DFT results

formula; symmetry; theory; density [g/cm³]; mean distance to the nearest neighbour [Å]; lattice constant a [Å]; lattice constant b [Å]; lattice constant c [Å]; β of the conventional cell [°]
monoclinic Al2Ga2TeSe2S; Pm; r²SCAN+D3(BJ); 4.129; 2.424; 6.542; 3.789; 8.596; 105.3